Calculated properties

r2SCAN meta-GGA run on Na2SO4 in Cmcm, neutral Na vacancy (4-fold site), 28-atom cell finished: net spin moment of the cell = 1 μB, largest spin moment on one atom = 0.086 μB